Computed values

monoclinic Tb2PbSe4 [P2/m, No. 10] was studied in r2SCAN+rVV10, where its density ρ equals 6.73 g/cm3 and its energy relative to competing phases equals 40 meV per atom.
Experiment gives Ta0.5Hf0.5C (alloy, rock salt, Fm-3m) a density of 13.6 g/cm³ (X-ray diffraction). Within r2SCAN, HfTaC2 [R-3m] is found to have a density ρ of 13.57 g/cm3, an energy relative to competing phases of -15 meV per atom and a density of states at the Fermi energy of 0.27 per eV per atom.
trigonal Pd48Ti8Hf8O [P3m1, No. 156] (spin polarization neglected) was studied in r2SCAN, where its density ρ equals 11.61 g/cm3, its cohesive energy per atom equals 5.19 eV per atom and its density of states at the Fermi energy equals 0.224 per eV per atom.
orthorhombic Ti3Zr2Pb5O15 [Pmm2, No. 25] was studied in r2SCAN, where its density ρ equals 7.76 g/cm3, its energy relative to competing phases equals 27 meV per atom and its cohesive energy per atom equals 5.88 eV per atom.
ZrCoAs [Pnma] was studied in r2SCAN, where its density ρ equals 8.27 g/cm3, its energy relative to competing phases equals 35 meV per atom, its cohesive energy per atom equals 5.28 eV per atom and its density of states at the Fermi energy equals 0.19 per eV per atom.
Within r2SCAN, cubic Ni2Ta4C [Fd-3m, No. 227] is found to have a density ρ of 14.47 g/cm3, an energy relative to competing phases of -4 meV per atom, a cohesive energy per atom of 7.43 eV per atom and a density of states at the Fermi energy of 0.88 per eV per atom.
rhombohedral ZrRa4O6 [R-3c, No. 167] was studied in r2SCAN, where its density ρ equals 8.27 g/cm3, its energy relative to competing phases equals 58 meV per atom and its cohesive energy per atom equals 5.54 eV per atom.
Mg5Pt10Si16 [F-43m] was studied in r2SCAN, where its density ρ equals 8.36 g/cm3, its energy relative to competing phases equals -4 meV per atom, its cohesive energy per atom equals 5.14 eV per atom and its density of states at the Fermi energy equals 0.17 per eV per atom.
rhombohedral VTaI6 [R3, No. 146] was studied in r2SCAN, where its density ρ equals 5.27 g/cm3, its energy relative to competing phases equals 38 meV per atom and its cohesive energy per atom equals 3.16 eV per atom.
Within r2SCAN+rVV10, orthorhombic Sc3SbTe2 [Immm, No. 71] is found to have a density ρ of 5.62 g/cm3, an energy relative to competing phases of 42 meV per atom, a cohesive energy per atom of 4.68 eV per atom and a density of states at the Fermi energy of 0.62 per eV per atom.
Within r2SCAN, CaCu5-type YCu5 [P6/mmm] is found to have a density ρ of 7.75 g/cm3, an energy relative to competing phases of -34 meV per atom, a cohesive energy per atom of 4.13 eV per atom and a density of states at the Fermi energy of 0.47 per eV per atom.
MgSnF6 [R-3] was studied in r2SCAN, where its density ρ equals 3.99 g/cm3, its energy relative to competing phases equals -94 meV per atom and its cohesive energy per atom equals 4.43 eV per atom.
Within r2SCAN, rhombohedral Ti5In2N3 [R-3m, No. 166] is found to have a density ρ of 6.37 g/cm3, an energy relative to competing phases of 12 meV per atom, a cohesive energy per atom of 5.60 eV per atom and a density of states at the Fermi energy of 0.59 per eV per atom.
trigonal InSbSe [P-3m1, No. 164] was studied in r2SCAN+rVV10, where its density ρ equals 5.54 g/cm3, its energy relative to competing phases equals 27 meV per atom and its cohesive energy per atom equals 3.12 eV per atom.
As measured, InTi2N (P63/mmc) has a density of 6.54 g/cm³ (theoretical density from lattice parameters). InTi2N MAX phase was studied in LDA, where its density ρ equals 6.84 g/cm3, its energy relative to competing phases equals -69 meV per atom and its density of states at the Fermi energy equals 0.57 per eV per atom.
Within r2SCAN, cubic Cs2ZnOsC6N6 [Fm-3m, No. 225] is found to have a density ρ of 3.76 g/cm3, an energy relative to competing phases of -42 meV per atom and a cohesive energy per atom of 5.60 eV per atom.
Within r2SCAN, trigonal CoMoTi4 [P3m1, No. 156] is found to have a density ρ of 6.24 g/cm3, an energy relative to competing phases of 80 meV per atom, a cohesive energy per atom of 4.95 eV per atom and a density of states at the Fermi energy of 0.93 per eV per atom.
Co7Pt [Fm-3m] was studied in PBEsol, where its density ρ equals 11.32 g/cm3, its energy relative to competing phases equals 51 meV per atom and its density of states at the Fermi energy equals 1.24 per eV per atom.
Within r2SCAN, tetragonal GaRu4Zr3 [P4/mmm, No. 123] is found to have a density ρ of 9.46 g/cm3, an energy relative to competing phases of 27 meV per atom, a cohesive energy per atom of 6.28 eV per atom and a density of states at the Fermi energy of 0.23 per eV per atom.
Within r2SCAN, Rh2HfIn [I4/mmm] is found to have a density ρ of 12.46 g/cm3, an energy relative to competing phases of -63 meV per atom, a cohesive energy per atom of 5.78 eV per atom and a density of states at the Fermi energy of 0.28 per eV per atom.
trigonal InAsSe [P3m1, No. 156] was studied in r2SCAN, where its density ρ equals 5.17 g/cm3, its energy relative to competing phases equals 77 meV per atom and its cohesive energy per atom equals 2.99 eV per atom.
Within r2SCAN, monoclinic Nb7RhLi24O32 [Cm, No. 8] is found to have a density ρ of 4.04 g/cm3, an energy relative to competing phases of 8 meV per atom and a cohesive energy per atom of 5.29 eV per atom.
Within r2SCAN, tetragonal Zn4ZrMg3 [P4/mmm, No. 123] is found to have a density ρ of 5.09 g/cm3, an energy relative to competing phases of 46 meV per atom, a cohesive energy per atom of 2.26 eV per atom and a density of states at the Fermi energy of 0.31 per eV per atom.
PrNiGa [Pnma] was studied in r2SCAN, where its density ρ equals 7.78 g/cm3, its energy relative to competing phases equals 13 meV per atom and its density of states at the Fermi energy equals 0.63 per eV per atom.
Experiment gives Li4ZrO4 (monoclinic, Cc) a density of 3.86 g/cm³. Within r2SCAN+rVV10, Li4ZrO4 [Cmcm] is found to have a density ρ of 3.23 g/cm3, an energy relative to competing phases of 64 meV per atom and a cohesive energy per atom of 5.26 eV per atom.
WNiSi [Pnma] was studied in r2SCAN, where its density ρ equals 11.95 g/cm3, its energy relative to competing phases equals 67 meV per atom, its cohesive energy per atom equals 6.12 eV per atom and its density of states at the Fermi energy equals 0.31 per eV per atom.
Sr4CaO5 [I4/m] was studied in r2SCAN, where its density ρ equals 4.73 g/cm3, its energy relative to competing phases equals 20 meV per atom and its cohesive energy per atom equals 5.35 eV per atom.
Within rev-vdW-DF2, cubic Ne63Tl [Fm-3m, No. 225] is found to have a density ρ of 1.57 g/cm3, an energy relative to competing phases of 35 meV per atom and a density of states at the Fermi energy of 0.24 per eV per atom.
Within HSE06, In7CrV8O32 [C2/m] is found to have a density ρ of 4.60 g/cm3 and an energy relative to competing phases of 5 meV per atom.
Within r2SCAN+rVV10, Sr3TeO6 [P21/c] is found to have a density ρ of 5.48 g/cm3, an energy relative to competing phases of 11 meV per atom and a cohesive energy per atom of 5.17 eV per atom.
Within PBEsol, tetragonal Ti8N5 [P-4m2, No. 115] is found to have a density ρ of 5.12 g/cm3, an energy relative to competing phases of 44 meV per atom and a density of states at the Fermi energy of 0.50 per eV per atom.
Zr4N3 [C2/m] was studied in r2SCAN, where its density ρ equals 6.97 g/cm3, its energy relative to competing phases equals 1 meV per atom, its cohesive energy per atom equals 7.01 eV per atom and its density of states at the Fermi energy equals 0.36 per eV per atom.